With r²SCAN ΔSCF, we obtain for an In atom (with a share of the trapped electrons; neighbours O at 2.15, 2.23, 2.31, 2.48, 2.56 and 2.58 Å; nearest metal In at 2.87 Å; 3.04 Å from the defect) at interstitial H (charge -1; as a hydroxyl; nearest metals In at 2.7 Å, In at 2.7 Å, Ga at 2.9 Å, In at 3.0 Å and In at 3.0 Å) in amorphous In-Ga oxide (In:Ga = 1:1) (remark: not checked against measurements; a learned potential made the glass; metals trap two of the electrons, and in HSE06 such forms are almost never as stable as charge +1; without the cell's charged background, about 0.2 eV higher per unit of positive charge) an In 3d core-level binding energy shift relative to the In average in the defect-free film of -0.39 eV. Calculations on an In atom (neighbours O at 2.14, 2.19, 2.19, 2.21 and 2.28 Å; H at 1.82 Å; nearest metal Ga at 3.12 Å; 1.82 Å from the defect) at interstitial H (charge -1; as H on metal; nearest metals In at 1.8 Å, In at 2.1 Å, In at 2.9 Å, In at 2.9 Å and In at 3.2 Å) in amorphous InGaZnO_x (In/Ga/Zn molar ratio 10/1/1) with r²SCAN ΔSCF (remark: not checked against measurements; a learned potential made the glass; usually not the lowest form at this charge; without the cell's charged background, about 0.2 eV higher per unit of positive charge) yield an In 3d core-level binding energy shift relative to the In average in the defect-free film of -0.17 eV. Calculations on an In atom (bonded to 4 O at 2.06 to 2.12 Å; 2.5 Å from the defect's centre; 0.4 Å into the amorphous Al2O3 from the interface) at an O vacancy (charge +2; 2.0 Å into the amorphous Al2O3 from the interface) in a stack of a-Al2O3 on a-InGaZnO4 with r²SCAN ΔSCF on HSE06 geometries (remark: atoms' shifts narrowly missed their lab check; one small model of the interface; includes a wider rearrangement of the stack; the band offset between the layers probably has the wrong sign; not converged with the cell's size) yield a ΔEB(In 3d) referenced to the average line position inside the a-InGaZnO4 layer without the defect of 0.69 eV. Calculations on the metal atom (of those within 4 Å) whose 1s level changes most at interstitial H (charge +1) in amorphous In-Ga oxide (In:Ga = 3:1) with HSE06 ΔSCF on r²SCAN geometries (remark: not checked against measurements; a learned potential made the glass; without the cell's charged background, about 0.2 eV higher per unit of positive charge; some sites include a lasting rearrangement of the glass) yield an In 3d BE shift vs. the defect-free film's In mean (average of 12 In sites) of 0.16 eV, a min. ΔBE(In 3d) (12 In sites, vs. mean In BE of the defect-free film) of -0.46 eV, a maximum ΔEB(In 3d) over 12 In-occupied sites, referenced to the mean for In in the defect-free film of 0.71 eV, a site-averaged In 3d CLS in 5-fold oxygen coordination (4 sites, site BE minus mean In BE in the defect-free film) of 0.29 eV and a site-averaged In 3d CLS in 6-fold oxygen coordination (7 sites, site BE minus mean In BE in the defect-free film) of 0.11 eV. Calculations on an In atom (neighbours O at 2.08, 2.10, 2.12, 2.18 and 2.19 Å; nearest metal Zn at 3.04 Å) in amorphous In-Ga-Zn oxide (In:Ga:Zn = 3:1:2) (defect-free, quenched sample 6) with HSE06 ΔSCF on r²SCAN geometries (remark: not checked against measurements; a learned potential made the glass) yield an In 3d core-level binding energy shift relative to the In average in the defect-free film of -0.13 eV. With r²SCAN ΔSCF, we obtain for an In atom (with a share of the trapped electrons; neighbours O at 2.14, 2.22 and 2.27 Å; nearest metal Zn at 2.80 Å; 3.99 Å from the defect) at interstitial H (charge -1; as a hydroxyl; nearest metals Ga at 2.3 Å, Zn at 2.6 Å, Ga at 2.7 Å, Ga at 3.0 Å and In at 3.6 Å) in a-InGaZnO4 (low density, 5.24 g/cc) (remark: not checked against measurements; a learned potential made the glass; metals trap two of the electrons, and in HSE06 such forms are almost never as stable as charge +1; without the cell's charged background, about 0.2 eV higher per unit of positive charge) an In 3d core-level binding energy shift relative to the In average in the defect-free film of -0.23 eV. Calculations on an In atom (neighbours O at 2.13, 2.19, 2.23, 2.26 and 2.32 Å; H at 1.87 Å; nearest metal In at 3.29 Å; 1.87 Å from the defect) at interstitial H (charge -1; as H on metal; nearest metals In at 1.9 Å, In at 1.9 Å, In at 2.8 Å, Zn at 3.0 Å and Zn at 3.2 Å) in amorphous In-Ga-Zn oxide (In:Ga:Zn = 5:1:6) with HSE06 ΔSCF on r²SCAN geometries (remark: not checked against measurements; a learned potential made the glass; usually not the lowest form at this charge; without the cell's charged background, about 0.2 eV higher per unit of positive charge) yield an In 3d core-level binding energy shift relative to the In average in the defect-free film of 0.19 eV. With r²SCAN ΔSCF, we obtain for an In atom (with a share of the trapped electrons; neighbours O at 2.08, 2.17, 2.22 and 2.25 Å; nearest metal In at 3.04 Å; 1.56 Å from the defect) at an O vacancy (charge 0; the missing O was bonded to 4 In; nearest metals In at 1.6 Å, In at 1.8 Å, In at 2.4 Å, In at 2.5 Å and In at 3.7 Å) in glassy In2O3 (remark: not checked against measurements; a learned potential made the glass) an In 3d core-level binding energy shift relative to the In average in the defect-free film of -0.41 eV. Calculations on an In atom (neighbours O at 2.15, 2.20, 2.20, 2.21, 2.22 and 2.54 Å; nearest metal Zn at 3.08 Å) in amorphous InGaZnO_x (In/Ga/Zn molar ratio 1/1/2) (defect-free, quenched sample 6) with LAK ΔSCF on r²SCAN geometries (remark: not checked against measurements; a learned potential made the glass) yield an In 3d core-level binding energy shift relative to the In average in the defect-free film of 0.17 eV. Calculations on an In atom (neighbours O at 2.13, 2.17, 2.21, 2.22, 2.23 and 2.25 Å; nearest metal Zn at 3.07 Å; 2.38 Å from the defect) at interstitial H (charge +1; as a hydroxyl; nearest metals In at 2.4 Å, In at 2.6 Å, In at 2.7 Å, Zn at 2.7 Å and In at 3.1 Å) in amorphous InGaZnO_x (In/Ga/Zn molar ratio 4/1/1) with r²SCAN ΔSCF (remark: not checked against measurements; a learned potential made the glass; without the cell's charged background, about 0.2 eV higher per unit of positive charge) yield an In 3d core-level binding energy shift relative to the In average in the defect-free film of 0.31 eV. With r²SCAN ΔSCF, we obtain for In on the Zn site complexed with Sn on the Zn site in wurtzite zinc(II) oxide in P6_3mc (charge +1, atom: In with 4 O at 2.07 to 2.12 Å, part of the defect) (remark: such values missed their lab check, which had only other elements; less sure, as charge may have moved towards the hole) an In 3d core-level binding energy shift relative to substitutional In on the Zn site in charge state +1 of -0.41 eV and a final-state screening term in ΔEB(In 3d) relative to In_Zn(q = +1) of -0.38 eV. Calculations on an In atom (neighbours O at 2.07, 2.09, 2.12, 2.15, 2.33 and 2.39 Å; nearest metal In at 3.33 Å; 2.85 Å from the defect) at interstitial H (charge +1; as a hydroxyl; nearest metals In at 2.6 Å, In at 2.8 Å, In at 2.8 Å, In at 3.0 Å and Ga at 3.1 Å) in amorphous InGaZnO_x (In/Ga/Zn molar ratio 2/1/1) with LAK ΔSCF on r²SCAN geometries (remark: not checked against measurements; a learned potential made the glass; without the cell's charged background, about 0.2 eV higher per unit of positive charge) yield an In 3d core-level binding energy shift relative to the In average in the defect-free film of -0.09 eV. Calculations on an In atom (neighbours O at 2.12, 2.13, 2.13, 2.14, 2.34 and 2.61 Å; nearest metal Ga at 3.18 Å) in amorphous In-Ga-Zn oxide (In:Ga:Zn = 2:2:1) (defect-free, quenched sample 1) with HSE06 ΔSCF on r²SCAN geometries (remark: not checked against measurements; a learned potential made the glass) yield an In 3d core-level binding energy shift relative to the In average in the defect-free film of 0.22 eV. With r²SCAN ΔSCF, we obtain for an In atom (neighbours O at 2.02, 2.14, 2.19, 2.26 and 2.29 Å; H at 1.94 Å; nearest metal In at 3.07 Å; 1.94 Å from the defect) at an O vacancy holding two H (charge +2; as one H on metal and a hydroxyl; the missing O was bonded to 3 In and 1 Zn; nearest metals In at 2.0 Å, Zn at 2.1 Å, In at 2.3 Å, In at 2.7 Å and Ga at 3.1 Å) in amorphous InGaZnO_x (In/Ga/Zn molar ratio 4/2/3) (remark: not checked against measurements; a learned potential made the glass; without the cell's charged background, about 0.2 eV higher per unit of positive charge) an In 3d core-level binding energy shift relative to the In average in the defect-free film of -0.15 eV. Calculations on an In atom (bonded to 4 As at 2.61 to 2.62 Å; 7.1 Å into the In0.5Ga0.5As from the interface) in a stack of (110) In0.5Ga0.5As capped with Al2O3 with HSE06 ΔSCF (remark: atoms' shifts narrowly missed their lab check; one small model of the interface; the alloy is an ordered stand-in) yield a ΔBE(In 3d) vs. the In0.5Ga0.5As interior mean of 0.03 eV. Calculations on an In atom (bonded to 6 O at 2.07 to 2.32 Å; 2.0 Å into the amorphous InGaZnO4 from the interface) in a stack of a-SiO2 on a-InGaZnO4 with HSE06 ΔSCF (remark: atoms' shifts narrowly missed their lab check; one small model of the interface) yield an In 3d chemical shift from the average binding energy in the bulk-like region of the amorphous InGaZnO4 of -0.25 eV. With LAK ΔSCF on r²SCAN geometries, we obtain for an In atom (neighbours O at 2.07, 2.08, 2.11, 2.20, 2.27 and 2.35 Å; nearest metal In at 3.03 Å; 3.05 Å from the defect) at interstitial H (charge +1; as a hydroxyl; nearest metals In at 2.7 Å, In at 2.8 Å, In at 2.9 Å, In at 2.9 Å and In at 3.0 Å) in amorphous InGaZnO_x (In/Ga/Zn molar ratio 2/3/1) (remark: not checked against measurements; a learned potential made the glass; without the cell's charged background, about 0.2 eV higher per unit of positive charge) an In 3d core-level binding energy shift relative to the In average in the defect-free film of 0.09 eV. Calculations on an In atom (with a share of the trapped electrons; neighbours O at 2.12, 2.15, 2.19 and 2.29 Å; nearest metal Ga at 2.53 Å; 1.76 Å from the defect) at an O vacancy holding one H (charge -1; as H on metal; the missing O was bonded to 1 In, 2 Ga and 1 Zn; nearest metals Ga at 1.6 Å, In at 1.8 Å, Ga at 2.1 Å, Zn at 2.6 Å and Zn at 3.6 Å) in amorphous InGaZnO_x (In/Ga/Zn molar ratio 1/2/1) with LAK ΔSCF on r²SCAN geometries (remark: not checked against measurements; a learned potential made the glass; metals trap two of the electrons, and in HSE06 such forms are almost never as stable as charge +1; without the cell's charged background, about 0.2 eV higher per unit of positive charge) yield an In 3d core-level binding energy shift relative to the In average in the defect-free film of -0.89 eV. With r²SCAN ΔSCF, we obtain for an In atom (with a share of the trapped electrons; neighbours O at 2.13, 2.25, 2.28 and 2.32 Å; nearest metal Zn at 2.62 Å; 4.24 Å from the defect) at interstitial H (charge -1; as a hydroxyl; nearest metals Zn at 2.5 Å, Zn at 2.5 Å, Zn at 2.6 Å, Zn at 2.6 Å and In at 2.7 Å) in amorphous In-Zn oxide (In:Zn = 1:2) (remark: not checked against measurements; a learned potential made the glass; it may ionize in a larger cell; metals trap two of the electrons, and in HSE06 such forms are almost never as stable as charge +1; without the cell's charged background, about 0.2 eV higher per unit of positive charge) an In 3d core-level binding energy shift relative to the In average in the defect-free film of -0.38 eV. With r²SCAN ΔSCF, we obtain for an In atom (with a share of the trapped electrons; neighbours O at 2.11, 2.14, 2.26 and 2.46 Å; nearest metal In at 2.83 Å; 1.69 Å from the defect) at an O vacancy holding one H (charge -1; as H on metal; the missing O was bonded to 3 In and 1 Zn; nearest metals In at 1.7 Å, In at 2.3 Å, In at 2.5 Å, In at 2.5 Å and Zn at 3.5 Å) in indium zinc oxide (amorphous, 1 In per 1 Zn) (remark: not checked against measurements; a learned potential made the glass; it may ionize in a larger cell; metals trap two of the electrons, and in HSE06 such forms are almost never as stable as charge +1; without the cell's charged background, about 0.2 eV higher per unit of positive charge) an In 3d core-level binding energy shift relative to the In average in the defect-free film of -0.57 eV. Calculations on As on a lattice site complexed with In on a lattice site in diamond cubic silicon (charge 0, atom: In with 3 Si at 2.51 Å and 1 As at 2.62 Å, part of the defect) with HSE06 ΔSCF on r²SCAN geometries (remark: such values missed their lab check, which had only other elements; one k-point can split like atoms by about 0.3 eV) yield an In 3d core-level binding energy shift relative to substitutional In on the Si site in charge state -1 of 0.67 eV. Calculations on the metal atom (of those within 4 Å) whose 1s level changes most at interstitial H (charge +1) in amorphous In-Ga oxide (In:Ga = 2:1) with r²SCAN ΔSCF (remark: not checked against measurements; a learned potential made the glass; without the cell's charged background, about 0.2 eV higher per unit of positive charge; some sites include a lasting rearrangement of the glass) yield an In 3d BE shift vs. the defect-free film's In mean (average of 6 In sites) of 0.25 eV, a min. ΔBE(In 3d) (6 In sites, vs. mean In BE of the defect-free film) of -0.21 eV and a maximum ΔEB(In 3d) over 6 In-occupied sites, referenced to the mean for In in the defect-free film of 0.45 eV. With r²SCAN ΔSCF on HSE06 geometries, we obtain for an In atom (bonded to 5 O at 2.05 to 2.26 Å; 2.8 Å from the defect's centre; 2.4 Å into the amorphous In2O3 from the interface) at an O vacancy with added NH (charge +4; 1.3 Å into the amorphous In2O3 from the interface) in a stack of a-HfO2 on a-In2O3 (remark: atoms' shifts narrowly missed their lab check; one small model of the interface; includes a wider rearrangement of the stack; atoms move off their sites; the passivant doesn't stay bonded at the defect) a ΔEB(In 3d) relative to the same atom in the defect-free system of 0.66 eV. Calculations on an In atom (neighbours O at 2.08, 2.12, 2.14, 2.21 and 2.28 Å; nearest metal Zn at 3.05 Å; 3.85 Å from the defect) at interstitial H (charge +1; as a hydroxyl; nearest metals Ga at 2.3 Å, Zn at 2.4 Å, Ga at 2.5 Å, Ga at 2.9 Å and In at 3.3 Å) in amorphous InGaZnO_x (In/Ga/Zn molar ratio 2/1/2) with LAK ΔSCF on r²SCAN geometries (remark: not checked against measurements; a learned potential made the glass; includes a lasting rearrangement of the glass; without the cell's charged background, about 0.2 eV higher per unit of positive charge) yield an In 3d core-level binding energy shift relative to the In average in the defect-free film of 0.25 eV. With HSE06 ΔSCF on r²SCAN geometries, we obtain for the metal atom (of those within 4 Å) whose 1s level changes most at interstitial H (charge +1) in amorphous In-Ga-Zn oxide (In:Ga:Zn = 1:1:4) (remark: not checked against measurements; a learned potential made the glass; without the cell's charged background, about 0.2 eV higher per unit of positive charge; most sites include a lasting rearrangement of the glass) an In 3d BE shift vs. the defect-free film's In mean (average of 4 In sites) of 0.43 eV, a min. ΔBE(In 3d) (4 In sites, vs. mean In BE of the defect-free film) of 0.11 eV and a maximum ΔEB(In 3d) over 4 In-occupied sites, referenced to the mean for In in the defect-free film of 0.76 eV. With HSE06 ΔSCF on r²SCAN geometries, we obtain for the nearest metal to an H on metal at an O vacancy holding two H (charge 0) in amorphous InGaZnO_x (In/Ga/Zn molar ratio 5/1/3) (remark: not checked against measurements; a learned potential made the glass; some sites include a lasting rearrangement of the glass) an In 3d BE shift vs. the defect-free film's In mean (average of 6 In sites) of 0.11 eV, a min. ΔBE(In 3d) (6 In sites, vs. mean In BE of the defect-free film) of -0.64 eV, a maximum ΔEB(In 3d) over 6 In-occupied sites, referenced to the mean for In in the defect-free film of 0.64 eV and a site-to-site variation (1σ) in the In 3d core-level shift across the 6 sites where the atom in question is In of 0.43 eV.